r2SCAN meta-GGA run on cubic CuBe (Pm-3m) finished: B_0 = 156 GPa
r2SCAN meta-GGA run on pyrochlore yttrium hafnate finished: high-frequency relative permittivity = 4.20, frequency of the softest optical mode at the Brillouin-zone center = 48 cm^-1, maximum phonon frequency ω_max at Γ (with NAC) = 800 cm^-1, average polar-mode frequency ⟨ω⟩ = 133 cm^-1